DFT results

Task: estimate the PBEsol result for CeRhNiSnSb [P4/nmm].
Answer: atomic volume 19.5 Å³/atom

Q: What does r2SCAN give for Pb$_{5}$HgS$_{6}$ [C2/m] (+1.6% biaxial strain parallel to (001))?
A: The conduction-band effective mass is 0.22 m₀.

Q: What does MACE-MPA-0 (machine-learned potential) give for CaAuIn$_{3}$ [I4mm]?
A: The lowest Γ-point phonon frequency excluding acoustic modes (imaginary reported as negative) is 39.85 cm^-1.

Q: What does r²SCAN+D3(BJ) give for GaBiS [C2/m] (-0.5% biaxial strain in the (100) plane)?
A: The atomic volume is 26.8 Å³/atom.

Task: estimate the HSE06 result for rhombohedral Al4C3 [R-3m] (+2.4% shear strain between [1-100] and [11-20]) (remark: doubtful).
Answer: conduction-band effective mass 0.34 m₀

Q: What does AM05 give for VIrRhCo [Pmmm] (under 4 GPa)?
A: The N(E) within ~0.2 eV of E$_{F}$ is 0.607 states/eV per atom and the mean Fermi speed is 4.175 10⁵ m/s.

Q: What does PBEsol give for ScMnPt$_{2}$ [P4/mmm] (under biaxial strain of -3.6% in the (001) plane, other dimensions fixed)?
A: The N(E) within ~0.2 eV of E$_{F}$ is 0.508 states/eV per atom, the mean Fermi speed is 4.072 10⁵ m/s, the spin polarization near the Fermi level is -57.40 %, the largest local spin magnetic moment μ$_{spin}$ is 3.406 Bohr magnetons, the orbital part of the moment on the most strongly magnetic element is 0.043 Bohr magnetons and the energy relative to the unstrained structure is 54.74 meV per atom.

Task: estimate the MACE-MPA-0 (machine-learned potential) result for FeRh4ZnPb2 [P4/mmm].
Answer: bulk elastic modulus 150 GPa